MgSiO3 (Pmma) / r²SCAN+D3(BJ) / electron effective mass 0.43 m_e
ordered Fr2Se0.5S2.5 (Cm) / r2SCAN meta-GGA / electron effective mass 0.66 m_e